First-principles data

RbTiTaO5 in #62 | r2SCAN | net spin moment: 0.00 μ_B/atom
Er5As4Se in #71 | r²SCAN+rVV10 (remark: 4f moments left out) | net spin moment: 0.00 μ_B/atom